Simulation summary

Formula  Case  Method  Remark  Result
amorphous InGaZnO4 cooled from the melt at 270 K/ps  O atom (bonded to 2 Ga and 2 Zn; to 2 Ga and 1 Zn without the defect; 2.74 Å from the defect) at interstitial H (charge -1; as H on metal; nearest metals Ga at 1.6 Å, Zn at 3.0 Å, In at 3.0 Å, Zn at 3.1 Å and Ga at 3.2 Å)  DFT (r2SCAN)  such values missed their lab check; a learned potential made the glass; usually not the lowest form at this charge; includes a lasting rearrangement of the glass  C_Q(¹⁷O) -3.08 MHz; EFG tensor asymmetry 0.89
amorphous InGaZnO_x (In/Ga/Zn molar ratio 2/1/3)  O atom (bonded to 1 In, 1 Ga and 2 Zn; 3.83 Å from the defect) at an O vacancy holding one H (charge -1; as H on metal; the missing O was bonded to 2 In, 1 Ga and 1 Zn; nearest metals In at 2.1 Å, Zn at 2.1 Å, Ga at 2.1 Å, In at 2.2 Å and Zn at 3.3 Å)  HSE06 on r2SCAN geometries  such values missed their lab check; a learned potential made the glass; metals trap two of the electrons, and in HSE06 such forms are almost never as stable as charge +1; includes a lasting rearrangement of the glass  C_Q(¹⁷O) 3.46 MHz